rhombohedral O6 Pb2 Ti1 Zr1 in R3m, molybdenum in an interstitial position by r2SCAN meta-GGA (remark: this charge state isn't settled) -> Mo–O nearest-neighbour bond length for charge +6 1.85 angstrom, Mo–O nearest-neighbour bond length for charge +5 1.90 angstrom, Mo–O nearest-neighbour bond length for charge +4 1.96 angstrom, Mo–O nearest-neighbour bond length for charge +3 2.05 angstrom, Mo–O nearest-neighbour bond length for charge +2 2.08 angstrom, Mo–O nearest-neighbour bond length for charge +1 2.13 angstrom
corundum (Al2O3), molybdenum dopant on an aluminum site by HSE06 hybrid DFT -> Mo–O nearest-neighbour bond length for charge 0 2.03 angstrom, Mo displacement from the ideal lattice site, charge state 0 0.01 angstrom, Mo–O nearest-neighbour bond length for charge -1 2.09 angstrom, Mo displacement from the ideal lattice site, charge state -1 0.09 angstrom, Mo–O nearest-neighbour bond length for charge -2 2.11 angstrom, Mo displacement from the ideal lattice site, charge state -2 0.05 angstrom
MgAl2O4 spinel in Fd-3m, molybdenum in an interstitial position by DD-RSH-CAM (remark: this charge state isn't settled) -> Mo–O nearest-neighbour bond length for charge +6 1.78 angstrom, Mo–O nearest-neighbour bond length for charge +5 1.79 angstrom, Mo–O nearest-neighbour bond length for charge +4 1.97 angstrom, Mo–O nearest-neighbour bond length for charge +3 2.03 angstrom, Mo–O nearest-neighbour bond length for charge +2 2.10 angstrom, Mo–O nearest-neighbour bond length for charge +1 2.15 angstrom
monoclinic HfO2, molybdenum in an interstitial position by DD-RSH-CAM -> Mo–O nearest-neighbour bond length for charge 0 2.10 angstrom